Q: What does rev-vdW-DF2//r2SCAN+rVV10 give for MoCl5 adsorbed on a full inhibitor layer of 1-hexyne (bound by BuCCH → C6H9* + ½ H2; 5.9 per nm²) on bare Mo(110) surface (1.54 nm² cell) (remark: not checked against measurements; the adsorbed precursor is ionized, so this holds only at about one per cell)?
A: The adsorption energy of the intact molecule, negative when bound is -0.92 eV.

Task: estimate the rev-vdW-DF2//r2SCAN+rVV10 result for bis(ethylcyclopentadienyl)ruthenium adsorbed on a full inhibitor layer of 1,3-dimethylimidazol-2-ylidene (bound by IMe + H* → C5H9N2*; 0.7 per nm²) on SiOCH model surface of methylated a-SiO₂ (2.8 Si-CH₃/nm², 1.4 OH/nm²) (1.45 nm² cell) (remark: not checked against measurements; one patch of a glass that a learned potential made; the slab may have a lower form).
Answer: adsorption energy of the intact molecule, negative when bound -0.84 eV

Q: What does r2SCAN+rVV10 give for pentakis(dimethylamido)tantalum adsorbed on a full inhibitor layer of bis(dimethylamino)dimethylsilane (bound by SiMe2(NMe2)2 → SiC6H17N2* + ½ H2; 1.9 per nm²) on bare Ru(0001) surface (1.57 nm² cell) (remark: not checked against measurements)?
A: The adsorption energy of the intact molecule, negative when bound is -0.73 eV.

Task: estimate the optB88-vdW//r2SCAN+rVV10 result for HfCl4 adsorbed on a full inhibitor layer of bis(dimethylamino)dimethylsilane (bound by SiMe2(NMe2)2 + H* → SiC4H12N* + C2H7N; 2.0 per nm²) on β-Si₃N₄(0001) with surface group densities of 6.0 nm⁻² (OH) and 6.0 nm⁻² (NH) (1.50 nm² cell) (remark: not checked against measurements; the slab has a lower form).
Answer: adsorption energy of the intact molecule, negative when bound -0.87 eV

Q: What does rev-vdW-DF2//r2SCAN+rVV10 give for HfI4 adsorbed on a full inhibitor layer of bis(dimethylamino)dimethylsilane (bound by SiMe2(NMe2)2 → SiC4H12N* + C2H6N*; 1.3 per nm²) on bare W(110) surface (1.48 nm² cell) (remark: not checked against measurements; it binds more strongly between the inhibitors)?
A: The adsorption energy of the intact molecule, negative when bound is -0.50 eV.

Task: estimate the r2SCAN+rVV10 result for trimethylindium adsorbed on a-Al₂O₃ with a surface OH coverage of 7.2 per nm² (1.11 nm² cell) (remark: not checked against measurements; includes a surface proton's move; one patch of a glass that a learned potential made; the slab has a lower form).
Answer: adsorption energy of the intact molecule, negative when bound -1.33 eV

Task: estimate the optB88-vdW//r2SCAN+rVV10 result for MoF6 adsorbed on amorphous HfO₂ bearing 6.7 fluorine atoms per square nanometer (1.19 nm² cell) (remark: not checked against measurements; includes a rearrangement of the surface; one patch of a glass that a learned potential made; the slab has a lower form).
Answer: adsorption energy of the intact molecule, negative when bound -1.30 eV

Q: What does optB88-vdW//r2SCAN+rVV10 give for tetrakis(dimethylamido)hafnium adsorbed on a full inhibitor layer of benzotriazole (bound by benzotriazole → C6H4N3* + ½ H2; 4.7 per nm²) on bare Cu(111) surface (1.48 nm² cell) (remark: not checked against measurements)?
A: The adsorption energy of the intact molecule, negative when bound is -0.88 eV.

Task: estimate the HSE06-D3(BJ)//r2SCAN+rVV10 result for tricarbonyl(trimethylenemethane)ruthenium adsorbed on a full inhibitor layer of aniline (bound by aniline + OH* → C6H6N* + H2O; 4.2 per nm²), less one molecule per cell, on Cu₂O(100) with bridging OH at an areal density of 5.6/nm², standing in for copper's native oxide (1.43 nm² cell) (remark: not checked against measurements).
Answer: adsorption energy of the intact molecule, negative when bound -0.67 eV

Task: estimate the optB88-vdW//r2SCAN+rVV10 result for (1-ethyl-1,4-cyclohexadiene)(ethylbenzene)ruthenium adsorbed on a full inhibitor layer of acetic acid (bound by AcOH → C2H3O2* + ½ H2; 5.6 per nm²), less one molecule per cell, on bare TiN(100) (1.78 nm² cell) (remark: not checked against measurements).
Answer: adsorption energy of the intact molecule, negative when bound -1.33 eV